Calculated properties

[PBE] MoReSe4, nanosheet, +1.6% in-plane uniaxial strain perpendicular to the shortest lattice vector: density of states within about 0.2 eV of the Fermi level = 0.480 states/eV per atom, energy relative to the unstrained cell = 1.715 meV/atom, uniaxial stress, positive in tension = 1.241 N/m
[LAK] rhombohedral Zr3CN [R3c], +3.6% equibiaxial strain in (0001): density of states within about 0.2 eV of the Fermi level = 0.777 states/eV per atom, energy relative to the unstrained cell = 44.65 meV/atom, mean in-plane stress, positive in tension = 12.52 GPa
[RPBE] RuFe2Ni [P4/mmm], +1% uniaxial strain along [001]: density of states within about 0.2 eV of the Fermi level = 1.310 states/eV per atom, mean Fermi velocity = 2.164 10⁵ m/s, spin polarisation near the Fermi level = -14.22 %, largest spin moment on one atom = 2.351 μB
[PBE+D3(BJ)] tetragonal CuSnO2 [P4mm], -2.4% equibiaxial strain in (001) (remark: doubtful): density of states within about 0.2 eV of the Fermi level = 0.253 states/eV per atom, mean Fermi velocity = 4.902 10⁵ m/s, energy relative to the unstrained cell = 11.80 meV/atom, mean in-plane stress, positive in tension = -5.348 GPa
[r2SCAN] Sn4GeSi3 [R3m], +1% biaxial strain in the (0001) plane, other dimensions held: density of states within about 0.2 eV of the Fermi level = 0.128 states/eV per atom
[PW91] trigonal AgInOS [P3m1], under 4 GPa: density of states within about 0.2 eV of the Fermi level = 0.419 states/eV per atom, mean Fermi velocity = 2.696 10⁵ m/s
[PW91] hexagonal NbMnB [P-62m] (remark: doubtful): density of states within about 0.2 eV of the Fermi level = 0.413 states/eV per atom
[PBEsol] rhombohedral antimony [R-3m] (remark: doubtful): density of states within about 0.2 eV of the Fermi level = 0.087 states/eV per atom